Co2HfGe (Cmcm), (112) facet
functional: r2SCAN meta-GGA
E_surf: 2.06 J/m2

Co2FeN3 (Imm2), (101) facet
functional: RPBE
DFT (RPBE) adsorption energy for H*: -0.55 eV
RPBE adsorption energy of OH: 0.21 eV
E_ads(H) − E_ads(OH) (RPBE): -0.76 eV

RbCuSe (Pnma)
functional: r2SCAN+rVV10
D_calc: 4.68 g/cm3
formation energy with respect to competing phases: 7 meV per atom
E_coh per atom: 3.34 eV/atom

ZnAlNS (Pca2_1)
functional: r2SCAN meta-GGA
E_form: -1.11 eV/atom